Calculated properties

HSE06 predicts that C substituting for O, with H added, near the a-Al2O3/a-In3GaZn2O8 interface (in the amorphous In3GaZn2O8, 2.3 Å away from interface 1) (remark: one site in one model; its depth differs with its charge) has a total spin magnetisation in charge state +3 of 0.00 Bohr magnetons.
HSE06 gives a near-interfacial H_i defect in a heterostructure of HfO2/SiO2 on Si0.75Ge0.25(001) epitaxially strained to Si (1.4 Å into the amorphous SiO2 from interface 4, the lower (001) face of Si0.75Ge0.25 against SiO2, bonded to 1 Si at charge +1, bonded to 1 Si at charge -1) (remark: one site in one model; its rebonding leaves an atom further out short of a bond) a total spin magnetisation in charge state +1 of 0.00 Bohr magnetons, a shortest interatomic distance from the H atom to a bonded neighbour, Si, charge state +1 of 1.480 angstrom and an intrinsic atomic orbital (IAO) partial charge of H in charge state +1 of -0.11 e.
HSE06 predicts that V_O with 2 added H near the a-HfO2/a-SiO2 interface (in the amorphous HfO2, 2.7 Å away from interface 1) (remark: one site in one model) has a total spin magnetisation in charge state 0 of 0.00 Bohr magnetons.
HSE06 gives an O vacancy with added 2 H near the interface of SiO2 on the polar faces of 4H-SiC (a-SiO2, 5.0 Å from interface 1 with the Si-terminated (0001) face of 4H-SiC) (remark: one site in one model; the passivant doesn't stay bonded at the defect) a total spin magnetisation in charge state +2 of 0.00 Bohr magnetons.
HSE06 predicts that interstitial H near the interface of SiO2 on the polar faces of Al0.25Ga0.75N (3.4 Å into the Al0.25Ga0.75N from interface 1, the metal face, (0001), of Al0.25Ga0.75N against SiO2, bonded to 1 N at charge +1, bonded to 2 Al + 1 Ga at charge -1) (remark: one site in one model; the H stays a proton, with its electrons on the stack's own atoms) has a total spin magnetisation in charge state 0 of 1 Bohr magnetons, a shortest interatomic distance from the H atom to a bonded neighbour, N, charge state 0 of 1.011 angstrom, an intrinsic atomic orbital (IAO) partial charge of H in charge state 0 of 0.24 e and a largest atomic Hirshfeld spin population, on Ga, charge state 0 of 0.52 Bohr magnetons.
HSE06 predicts that an ordinary Si-Si bond in the interfacial region of SiO2 on relaxed Si0.75Ge0.25(001) (d_int = 1.3 Å in Si0.75Ge0.25 (interface #2), 1NN shell: 2 O, 2 Si) (remark: one site in one model) has a total spin magnetisation in charge state 0 of 0.00 Bohr magnetons and a shortest distance across the site, Si-Si (charge state 0) of 2.32 Å.